| compound | system | theory | remark | integrated spin magnetization in the atom's Voronoi volume [electrons] |
|---|---|---|---|---|
| silicon-I | substitutional Mg impurity (MgSi), charge +1, spin 3/2, about Td symmetry, nucleus: Si with 4 Si at 2.35 to 2.36 Å, 5.93 Å from the atom with the most spin, mean of 12 alike | r2SCAN on HSE06 geometries | a mean over unlike nuclei or directions | 0.035 |